Q: What does SG4 give for germanium-site beryllium in copper germanium sulfide (space group #44) (1 in 5)?
A: The DOS near E<sub>F</sub> (about ±0.4 eV) is 0.309 states/eV per atom.

Task: estimate the r²SCAN result for a neutral Co vacancy (site 1 of 2) in FeCo4Al5 (space group P4/mmm) (40-atom cell) (remark: doubtful).
Answer: DOS near E<sub>F</sub> (about ±0.4 eV) 0.377 states/eV per atom, electron spin polarization in an energy window around E<sub>F</sub> -14.69 %, net μ<sub>spin</sub> per cell 5.641 μB and maximum spin magnetic moment on a single atom 2.275 μB

Q: What does vdW-DF-cx give for Mg4Rh2PtAu (space group R-3m)?
A: The DOS near E<sub>F</sub> (about ±0.4 eV) is 0.274 states/eV per atom.

Q: What does DFT-LDA give for AgInSe2 (space group R-3m)?
A: The DOS near E<sub>F</sub> (about ±0.4 eV) is 0.368 states/eV per atom.

Task: estimate the r²SCAN+rVV10 result for B<sub>2</sub>Ti<sub>3</sub> (space group #127).
Answer: DOS near E<sub>F</sub> (about ±0.4 eV) 0.924 states/eV per atom

Q: What does HSE give for iron-site gold in Fe<sub>4</sub>PdPt (space group #216) (1 in 16)?
A: The DOS near E<sub>F</sub> (about ±0.4 eV) is 0.383 states/eV per atom, the electron spin polarization in an energy window around E<sub>F</sub> is -40.43 %, the net μ<sub>spin</sub> per cell is 47.38 μB and the maximum spin magnetic moment on a single atom is 3.249 μB.

Q: What does HSE give for copper-site platinum (site 3 of 3) in Cu<sub>2</sub>NiZn<sub>3</sub> (space group #164) (1 in 12)?
A: The DOS near E<sub>F</sub> (about ±0.4 eV) is 0.274 states/eV per atom.

Q: What does r²SCAN+SOC give for a neutral Ba vacancy in BaSrPt (space group P3m1) (27-atom cell)?
A: The DOS near E<sub>F</sub> (about ±0.4 eV) is 0.501 states/eV per atom.

Task: estimate the TPSS result for CuGa<sub>2</sub>Mg<sub>6</sub> (space group #189).
Answer: DOS near E<sub>F</sub> (about ±0.4 eV) 0.386 states/eV per atom

Task: estimate the HSEsol result for silver-site platinum in Ag<sub>2</sub>Mg<sub>4</sub>Pd (space group #166) (1 in 8).
Answer: DOS near E<sub>F</sub> (about ±0.4 eV) 0.290 states/eV per atom

Task: estimate the rMS-RPBEl result for C substituting for N in LaN2 (space group I4/mmm) (2.5% C) (remark: doubtful: the cells may differ in a second way, such as a distortion that only some of them made, so their differences needn't come from the stated change).
Answer: DOS near E<sub>F</sub> (about ±0.4 eV) 0.528 states/eV per atom

Task: estimate the DFT-LDA result for CuIrNi<sub>3</sub>Ta (space group #160).
Answer: DOS near E<sub>F</sub> (about ±0.4 eV) 0.949 states/eV per atom

Q: What does r²SCAN+rVV10 give for a neutral sulfur vacancy (next to 3 Mo) in Mo<sub>3</sub>S<sub>4</sub>Te<sub>4</sub>V (space group #44) (24-atom cell)?
A: The DOS near E<sub>F</sub> (about ±0.4 eV) is 0.475 states/eV per atom.

Q: What does DFT-LDA give for boron-site gallium in CuAl2-type dichromium boride (1 in 8)?
A: The DOS near E<sub>F</sub> (about ±0.4 eV) is 0.888 states/eV per atom.

Q: What does HSE12 give for a neutral tin vacancy (4-fold site) in Co<sub>3</sub>Sn<sub>7</sub> (space group #229) (40-atom cell)?
A: The DOS near E<sub>F</sub> (about ±0.4 eV) is 0.285 states/eV per atom.

Task: estimate the r²SCAN+SOC result for InIr<sub>4</sub>Ti<sub>3</sub> (space group #123).
Answer: DOS near E<sub>F</sub> (about ±0.4 eV) 0.598 states/eV per atom

Q: What does HSE give for Mo substituting for Hf (13-fold site) in Hf6CoGa2 (space group P-62m) (16.7% Mo)?
A: The DOS near E<sub>F</sub> (about ±0.4 eV) is 0.718 states/eV per atom.

Task: estimate the r²SCAN+rVV10 result for Ge<sub>2</sub>MoSi<sub>2</sub>W (space group #38).
Answer: DOS near E<sub>F</sub> (about ±0.4 eV) 0.144 states/eV per atom and WGeSi–MoGeSi mixing energy (Fmm2 endmembers as reference) -1.789 meV atom⁻¹

Q: What does HSE give for Sc<sub>7</sub>SiZr (space group #42)?
A: The DOS near E<sub>F</sub> (about ±0.4 eV) is 1.019 states/eV per atom and the Sc<sub>8</sub>Si–Zr<sub>8</sub>Si mixing energy (I4/mmm endmembers as reference) is -6.632 meV atom⁻¹.

Q: What does HSE give for aluminum-site lead in AlCN<sub>2</sub>Ti<sub>4</sub> (space group #194) (12.5% Pb)?
A: The DOS near E<sub>F</sub> (about ±0.4 eV) is 0.270 states/eV per atom.

Q: What does r²SCAN give for a neutral arsenic interstitial in AsGeNi<sub>5</sub> (space group #123) (28-atom cell)?
A: The DOS near E<sub>F</sub> (about ±0.4 eV) is 0.616 states/eV per atom.

Q: What does optB88-vdW give for Ge<sub>4</sub>Rh<sub>6</sub>Zr (space group #187)?
A: The DOS near E<sub>F</sub> (about ±0.4 eV) is 0.478 states/eV per atom.

Q: What does r²SCAN give for AlCu<sub>2</sub>Pt (space group #119)?
A: The DOS near E<sub>F</sub> (about ±0.4 eV) is 0.328 states/eV per atom.

Task: estimate the r²SCAN result for neutral antisite lanthanum on the yttrium sublattice (site 4 of 5) in LaY<sub>14</sub>Zr (space group #123) (32-atom cell).
Answer: DOS near E<sub>F</sub> (about ±0.4 eV) 1.533 states/eV per atom